Simulation summary

1. amorphous SiO2 with 4.1 OH per nm², reaction Ru(tmm)(CO)3 → Ru(tmm)(CO)2* + CO (Ru(tmm)(CO)3 = tricarbonyl(trimethylenemethane)ruthenium) at a full inhibitor layer of (dimethylamino)trimethylsilane (bound by SiMe3(NMe2) + H* → SiC3H9* + C2H7N; 2.8 per nm²), less one molecule per cell,, 1.45 nm² cell, gas at 10 Pa: transition-state theory on rev-vdW-DF2//r²SCAN+rVV10 (remark: not checked against measurements; one patch of a glass that a learned potential made; the slab has a lower form; with estimated vibrations) log10 of the net rate per site in s⁻¹, ignoring competing reactions (150 °C) -18.3, log10 of the net rate per site in s⁻¹, ignoring competing reactions (250 °C) -15.1, log10 of the net rate per site in s⁻¹, ignoring competing reactions (350 °C) -13.0
2. glassy InGaZnO4, one H2 molecule, in the ring of 2 Ga, 1 In, 2 Zn and 5 O atoms forming one cell's bottleneck, centered 1.55 Å from the closest atom of the undeformed glass, with a closest contact of 1.86 Å between H and O: rev-vdW-DF2 on r²SCAN+rVV10 geometries (remark: not checked against measurements; a learned potential made the glass; bonds of the glass change; for the intact gas, which may also react with the glass) barrier to permeation (highest point of the easiest path through the glass, relative to the free gas) 1.76 eV